First-principles data

Ag2GeSeS2 (Cmc2_1) by DFT-r2SCAN -> volumetric mass density 5.07 g/cm^3, formation energy with respect to competing phases 9 meV per atom, cohesion energy 3.29 eV per atom
HfW2O8 (C2/c) by r2SCAN, averaged at 300 K, over all directions -> avg. mh* 3.27 m₀
MgHgS2 (P-4m2) by DFT-HSE06 -> volume 24.2 A^3/atom
CdAl4As4Se (R3m) by DFT-r2SCAN -> volume 23.8 A^3/atom
CoSn(PO4)2 (P2_1/m) by r2SCAN+U -> bulk modulus K 51 GPa
ZrSnSe4 (P-3m1) by optB86b-vdW -> volumetric mass density 5.65 g/cm^3, formation energy with respect to competing phases 30 meV per atom
CaHoV2O6 (P2_1) by r2SCAN+U (remark: 4f moments left out; the magnetic order is undecided) -> net magnetization 0.30 μB/atom
Co7Al3 (P4/mmm) by DFT-r2SCAN -> square root of the Fermi-surface average of v_F² 3.28 10⁵ m/s, ħω_p,a 4.51 eV, ωp,b 4.51 eV, c-axis plasma frequency 3.36 eV
Sc3NbPd12 (Im-3m) by DFT-r2SCAN -> volume 15.5 A^3/atom
ErUPt6 (P4/mmm) by r2SCAN+rVV10, from the optical spectrum -> intraband plasma frequency 1.87 eV
Ca2HfO4 (C2/m) by DFT-r2SCAN -> volume 15.6 A^3/atom
Ca2LaN2 (R-3m) by DFT-PBEsol -> elastic shear modulus 17 GPa, elastic modulus 45 GPa
CaMgF4 (P2_1/c) by r2SCAN, of the electrons alone, at long wavelengths -> birefringence Δn 0.016, refractive index n 1.439
NaGaH4 (Cmcm) by DFT-r2SCAN -> bulk modulus K 16 GPa
Ag2MgSiSeS3 (Cm) by DFT-r2SCAN -> bulk modulus K 60 GPa
BaSr3O4 (Cmmm), temperature: 300, mass of: Ba, mass: 87.6 by Boltzmann equation in r2SCAN, with Ba's mass set to 87.6 -> r2SCAN Boltzmann-transport lattice thermal conductivity κ_lat at 300 K, averaged over x, y and z, with the mass of one element artificially changed 4.79 W/m-K, phonon thermal conductivity κph in the highest-κ direction at 300 K, from the Boltzmann equation with r2SCAN and a modified mass for one element 5.01 W/m-K, κ_lat along the lowest-conductivity axis (T = 300 K, BTE, r²SCAN, mass of one atomic species changed) 4.52 W/m-K, κL,max/κL,min at 300 K (r²SCAN, BTE, mass of one element modified) 1.11, r2SCAN BTE isotope-pure κph at T = 300 K, averaged over directions, with one element assigned a different mass 4.80 W/m-K, r²SCAN BTE mode-averaged phonon linewidth normalized by frequency at 300 K with mass substitution on one element 4.40 %